Simulation summary

Carbon incorporated on the arsenic sublattice (CAs) in K2GeAs2 (space group Ibam) was studied in HSE, where its transition level ε(0/-) measured from the VBM equals 0.94 eV and its transition level ε(0/-) measured down from the CBM equals 0.63 eV.

Phosphorus incorporated on the silicon sublattice (PSi) in thortveitite-type Y2Si2O7 was studied in r2SCAN with HSE06 band edges, where its transition level ε(+/-) measured from the VBM equals 5.25 eV and its transition level ε(+/-) measured down from the CBM equals 1.34 eV.

Bromine incorporated on the selenium sublattice (BrSe) in Bi2Se3 (space group C2/m) (Wyckoff position 4i (0.43, 0, 0.14)) was studied in HSE, where its transition level ε(+/0) measured from the VBM equals 0.84 eV and its transition level ε(+/0) measured down from the CBM equals 0.00 eV.

Iron incorporated on the zinc sublattice (FeZn) in ZnSe was studied in r2SCAN with HSE06 band edges, where its transition level ε(+/0) measured from the VBM equals 0.76 eV, its transition level ε(+/0) measured down from the CBM equals 1.66 eV, its transition level ε(0/-) measured from the VBM equals 2.37 eV and its transition level ε(0/-) measured down from the CBM equals 0.04 eV. In experiments on ZnSe (F-43m), the defect level above the valence band is 1.1 eV (for Fe, donor (0/+), substitutional on cation site) and the defect level above the valence band is 1.25 eV (for Fe, single donor (0/+)).

Within HSE, the titanium-silicon pair (TiZr–SiZr) in monoclinic ZrO2 (space group P2_1/c) (remark: some electrons of Si_Zr–Ti_Zr(-2) may be the host's own; some electrons of Si_Zr–Ti_Zr(-3) may be the host's own) is found to have a transition level ε(2-/3-) measured from the VBM of 5.06 eV and a transition level ε(2-/3-) measured down from the CBM of 0.15 eV.

Pr on Cu's site in CuMgVO4 (space group Cmcm) was studied in HSE (remark: further charges may be stable; 4f levels left out), where its transition level ε(2+/+) measured from the VBM equals 0.65 eV, its transition level ε(2+/+) measured down from the CBM equals 1.99 eV, its transition level ε(+/0) measured from the VBM equals 1.39 eV and its transition level ε(+/0) measured down from the CBM equals 1.25 eV.

P on Se's site in BaSe2 (space group C2/c) was studied in DD-RSH-CAM, where its transition level ε(+/0) measured from the VBM equals 0.36 eV, its transition level ε(+/0) measured down from the CBM equals 1.64 eV, its transition level ε(0/-) measured from the VBM equals 1.56 eV and its transition level ε(0/-) measured down from the CBM equals 0.44 eV.

Within PBE0, the hydrogen-tungsten pair (H_i–W_In) in InGaZnO4 (space group P2/m) (ordered alloy structure) is found to have a transition level ε(3+/2+) measured from the VBM of 2.80 eV.

The copper-arsenic pair (CuGa–AsGa) in GaAs was studied in HSE, where its transition level ε(+/0) measured from the VBM equals 0.05 eV, its transition level ε(+/0) measured down from the CBM equals 1.30 eV, its transition level ε(0/-) measured from the VBM equals 1.04 eV and its transition level ε(0/-) measured down from the CBM equals 0.31 eV.

Within DD-RSH-CAM, F on S's site in Cu2HgSiSe2S2 (space group Fmm2) is found to have a transition level ε(+/-) measured from the VBM of 1.41 eV and a transition level ε(+/-) measured down from the CBM of 0.30 eV.

Within HSE, an oxygen vacancy defect (VO) in BaPd(SO4)2 (space group C2/m) (crystallographic position 8j, x/a = 0.0, y/b = 0.26, z/c = 0.31) (remark: further charges may be stable) is found to have a transition level ε(0/-) measured from the VBM of 2.83 eV and a transition level ε(0/-) measured down from the CBM of 0.50 eV.

Tin incorporated on the bismuth sublattice (SnBi) in BiGaTeO6 (space group P312) was studied in HSE, where its transition level ε(+/-) measured from the VBM equals 1.96 eV and its transition level ε(+/-) measured down from the CBM equals 1.63 eV.

Lanthanum incorporated on the calcium sublattice (LaCa) in cubic Ca2Ge was studied in HSE, where its transition level ε(+/0) measured from the VBM equals 1.01 eV and its transition level ε(+/0) measured down from the CBM equals 0.02 eV.

Within DD-RSH-CAM, copper on the silicon site (CuSi) in monoclinic Cu2SiS3 (remark: further charges may be stable) is found to have a transition level ε(-/2-) measured from the VBM of 1.34 eV, a transition level ε(-/2-) measured down from the CBM of 1.61 eV, a transition level ε(2-/3-) measured from the VBM of 2.75 eV and a transition level ε(2-/3-) measured down from the CBM of 0.20 eV.

Oxygen on the antimony site (OSb) in anti-K2NiF4-type Ca4Sb2O was studied in HSE, where its transition level ε(+/0) measured from the VBM equals 1.46 eV, its transition level ε(+/0) measured down from the CBM equals 0.08 eV, its transition level ε(0/-) measured from the VBM equals 1.49 eV and its transition level ε(0/-) measured down from the CBM equals 0.05 eV.

Within HSE, a tantalum vacancy defect (VTa) in NaTa3O8 (space group Ibam) (crystallographic position 8j, x/a = 0.24, y/b = 0.26, z/c = 0) (remark: further charges may be stable) is found to have a transition level ε(3+/2+) measured from the VBM of 0.76 eV, a transition level ε(3+/2+) measured down from the CBM of 3.47 eV, a transition level ε(2+/+) measured from the VBM of 1.37 eV, a transition level ε(2+/+) measured down from the CBM of 2.86 eV, a transition level ε(+/-) measured from the VBM of 1.81 eV and a transition level ε(+/-) measured down from the CBM of 2.42 eV.

Potassium incorporated on the barium sublattice (KBa) in Ba2Si5N8 (space group Pmn2_1) (2a site at (0, 0.14, 0.37)) was studied in DD-RSH-CAM (remark: further charges may be stable), where its transition level ε(0/-) measured from the VBM equals 1.18 eV and its transition level ε(0/-) measured down from the CBM equals 3.73 eV.

Within r2SCAN with HSE06 band edges, a hafnium vacancy defect (VHf) in HfZrO4 (space group P2_1) (remark: further charges may be stable) is found to have a transition level ε(-/2-) measured from the VBM of 1.71 eV, a transition level ε(-/2-) measured down from the CBM of 3.99 eV, a transition level ε(2-/3-) measured from the VBM of 1.81 eV, a transition level ε(2-/3-) measured down from the CBM of 3.90 eV, a transition level ε(3-/4-) measured from the VBM of 1.85 eV and a transition level ε(3-/4-) measured down from the CBM of 3.86 eV.

Carbon incorporated on the oxygen sublattice (CO) in BaAl2(P2O7)2 (space group P-1) (Wyckoff position 2i (0.23, 0.64, 0.98)) was studied in HSE, where its transition level ε(-/2-) measured from the VBM equals 5.95 eV and its transition level ε(-/2-) measured down from the CBM equals 1.53 eV.

Interstitial H in YSeF (space group P21/m) was studied in HSE, where its transition level ε(+/-) measured from the VBM equals 1.74 eV and its transition level ε(+/-) measured down from the CBM equals 1.32 eV.

Fluorine on the oxygen site (F_O) in Ba5V3O12F (space group P6_3/m) (Wyckoff position 12i (0.09, 0.35, 0.58)) was studied in HSE, where its transition level ε(+/0) measured from the VBM equals 3.48 eV and its transition level ε(+/0) measured down from the CBM equals 2.20 eV.

Carbon incorporated on the oxygen sublattice (CO) in NdB3O6 (space group C2/c) (8f site, fractional coordinates 0.1, 0.31, 0.99) was studied in HSE (remark: further charges may be stable; 4f levels left out), where its transition level ε(4+/2+) measured from the VBM equals 1.55 eV, its transition level ε(4+/2+) measured down from the CBM equals 5.83 eV, its transition level ε(2+/0) measured from the VBM equals 2.93 eV, its transition level ε(2+/0) measured down from the CBM equals 4.45 eV, its transition level ε(0/-) measured from the VBM equals 3.39 eV and its transition level ε(0/-) measured down from the CBM equals 3.99 eV.

The scandium-nitrogen pair (ScHf–NO) in monoclinic HfO2 (space group P2_1/c) was studied in HSE, where its transition level ε(2+/+) measured from the VBM equals 1.63 eV, its transition level ε(2+/+) measured down from the CBM equals 4.06 eV, its transition level ε(+/2-) measured from the VBM equals 2.13 eV and its transition level ε(+/2-) measured down from the CBM equals 3.56 eV.

Within PBE0, Cl on O's site next to Li on Ga's site in beta-Ga2O3 (space group C2/m) (remark: the host may rearrange around Cl_O–Li_Ga(+2)) is found to have a transition level ε(2+/+) measured from the VBM of 1.03 eV.

Aluminum incorporated on the magnesium sublattice (AlMg) in BaSrMgSi2O7 (space group P2_1) was studied in DD-RSH-CAM, where its transition level ε(+/-) measured from the VBM equals 7.73 eV and its transition level ε(+/-) measured down from the CBM equals 0.89 eV.

A hafnium vacancy defect (VHf) in Hf3ZrO8 (space group P-1) (Wyckoff position 2i (0.22, 0.21, 0.48)) was studied in r2SCAN with HSE06 band edges (remark: further charges may be stable), where its transition level ε(+/0) measured from the VBM equals 0.78 eV, its transition level ε(+/0) measured down from the CBM equals 4.73 eV, its transition level ε(0/3-) measured from the VBM equals 1.83 eV, its transition level ε(0/3-) measured down from the CBM equals 3.68 eV, its transition level ε(3-/4-) measured from the VBM equals 1.95 eV and its transition level ε(3-/4-) measured down from the CBM equals 3.56 eV.

Nitrogen incorporated on the oxygen sublattice (NO) in Lu3Ga5O12 (space group Ia-3d) was studied in HSE, where its transition level ε(0/-) measured from the VBM equals 2.36 eV and its transition level ε(0/-) measured down from the CBM equals 2.84 eV.

Within HSE, tin incorporated on the tellurium sublattice (SnTe) in alpha-TeO2 (remark: further charges may be stable) is found to have a transition level ε(0/-) measured from the VBM of 2.34 eV, a transition level ε(0/-) measured down from the CBM of 1.82 eV, a transition level ε(-/2-) measured from the VBM of 2.35 eV and a transition level ε(-/2-) measured down from the CBM of 1.81 eV.

The boron-aluminum pair (BSi–AlSi) in quartz (SiO2) (space group P3_221) was studied in PBE0 (remark: the host may rearrange around Al_Si–B_Si(+1); the host may rearrange around Al_Si–B_Si(0)), where its transition level ε(+/0) measured from the VBM equals 0.56 eV.

P vacancy in CaAgP (space group P-62m) (site 1a at 0 0 0) was studied in r2SCAN with HSE06 band edges, where its transition level ε(+/0) measured from the VBM equals 0.15 eV and its transition level ε(+/0) measured down from the CBM equals 0.01 eV.

Within r2SCAN with HSE06 band edges, oxygen incorporated on the arsenic sublattice (OAs) in BeSnAsP (space group I2_12_12_1) is found to have a transition level ε(+/0) measured from the VBM of 0.17 eV, a transition level ε(+/0) measured down from the CBM of 1.21 eV, a transition level ε(0/-) measured from the VBM of 0.23 eV, a transition level ε(0/-) measured down from the CBM of 1.15 eV, a transition level ε(-/2-) measured from the VBM of 1.21 eV and a transition level ε(-/2-) measured down from the CBM of 0.17 eV.

Within HSE, a native silicon interstitial (Si_i) in Si2(CN2)N2 (space group Aea2) is found to have a transition level ε(-/2-) measured from the VBM of 4.55 eV and a transition level ε(-/2-) measured down from the CBM of 1.25 eV.